Simulation summary

crystal & space group & case & method & remark & result \\
\hline
CaInTe2 & P4/mmm & (114) surface & r²SCAN+rVV10 & - & surface formation energy 0.5 J m⁻² \\
RhZr2Te6 & P-3m1 & - & r²SCAN & - & ρ 6.54 g/cm^3; decomposition energy (negative if stable) 21 meV per atom; cohesive energy 4.23 eV per atom; electronic DOS g(E$_{F}$) 0.34 per eV per atom \\
triclinic Al$_{3}$HgLiSi$_{3}$O$_{12}$ & P$\bar{1}$, No. 2 & - & r²SCAN & - & cell volume per atom 10 Å3/atom \\
trigonal Ti$_{4}$Al$_{2}$N$_{3}$(01$\bar{1}$2) & P$\bar{3}$m1, No. 164 & - & r²SCAN & - & E$_{vac}$ − E$_{F}$ 3.4 eV \\
triclinic Tc$_{3}$ReTl$_{2}$O$_{16}$ & P1, No. 1 & - & HSE & - & calculated minimum direct band gap 1.92 eV; calculated fundamental gap including spin–orbit effects 1.80 eV \\
trigonal AlPt$_{3}$Fe$_{2}$(0001) & P$\bar{3}$m1, No. 164 & - & r²SCAN & - & E$_{vac}$ − E$_{F}$ 4.9 eV \\
orthorhombic VNbO$_{5}$ & Pnma, No. 62 & - & DD-r²SCANH with spin-orbit coupling & - & lowest direct band-to-band transition energy minus band gap in DD-r2SCANH 0.16 eV \\
hexagonal Rh$_{3}$SbTe$_{2}$ & P6$_{3}$/mmc, No. 194 & - & r²SCAN+rVV10 & - & cell volume per atom 19 Å3/atom \\
cubic Be$_{7}$C$_{2}$N$_{2}$ & Fd$\bar{3}$m, No. 227 & - & r²SCAN & - & ρ 2.58 g/cm^3; decomposition energy (negative if stable) 82 meV per atom; cohesive energy 5.29 eV per atom \\
Nb(SeO3)F3 & R-3 & - & r²SCAN+rVV10 & - & ΔE$_{f}$ -2.3 eV per atom \\
tetragonal AlZnHgCuTe$_{4}$(101) & I$\bar{4}$, No. 82 & - & r²SCAN+rVV10 & may be polar & surface formation energy 0.6 J m⁻² \\
monoclinic K$_{3}$As$_{2}$ & P2$_{1}$, No. 4 & - & r²SCAN+rVV10 & - & cell volume per atom 38 Å3/atom \\
tetragonal SnAl$_{2}$CdAs$_{4}$ & I$\bar{4}$, No. 82 & - & r²SCAN & - & high-frequency dielectric constant ε$_{∞}$ (r2SCAN) 10.47 \\
monoclinic SnCsTe$_{2}$ & C2/m, No. 12 & - & r²SCAN+rVV10 & - & compression modulus 13 GPa \\
RuPdCu & R-3m & (0001) surface, sites: 2 & the study of adsorption in the RPA (on RPBE's orbitals and structures) & - & ΔE$_{RPA}$ (top − best non-top site) for H adsorption 0.47 eV; RPA energy of atop CO relative to its most stable non-atop site 0.12 eV \\
monoclinic HfGe$_{4}$O$_{10}$ & C2/m, No. 12 & - & GGA-PBEsol & - & donor level depth E$_{C}$ − E$_{D}$ (hydrogenic model) 28.8 meV; donor Bohr radius 16.4 Å; static relative permittivity ε$_{r}$ screening a point charge 15.1 \\
antiperovskite Mg$_{3}$AsN & - & - & r²SCAN & - & shear modulus 80 GPa; Young's modulus 188 GPa \\
triclinic AlMn$_{4}$Si$_{3}$N$_{8}$ & P1, No. 1 & - & r²SCAN & - & ΔE$_{f}$ -1.0 eV per atom \\
Rb2NiSe2 & Immm & - & the study of doping limits (r²SCAN, against HSE06's band edges) & - & p-type doping limit relative to the valence band maximum -0.74 eV; depth of the n-type pinning level below the bottom of the conduction band 0.78 eV; higher of the two doping limits, each measured into the gap from its band edge 0.78 eV \\
orthorhombic Ga$_{3}$IrBa & Imma, No. 74 & - & r²SCAN & - & ρ 8.06 g/cm^3; decomposition energy (negative if stable) -1 meV per atom; cohesive energy 4.13 eV per atom; electronic DOS g(E$_{F}$) 0.27 per eV per atom \\
orthorhombic ZnSr$_{2}$O$_{3}$ & Immm, No. 71 & - & r²SCAN & - & total magnetic moment per atom 0.0 Bohr magnetons per atom \\
rhombohedral Fe$_{3}$Nb$_{3}$Si$_{2}$ & R$\bar{3}$m, No. 166 & - & r²SCAN & - & shear modulus 102 GPa; Young's modulus 260 GPa \\
triclinic MgAs$_{2}$O$_{5}$ & P$\bar{1}$, No. 2 & - & r²SCAN & - & calculated electronic band gap 4.7 eV \\
monoclinic SbO$_{2}$F & C2/c, No. 15 & - & HSE & - & ΔE$_{f}$ -1.5 eV per atom \\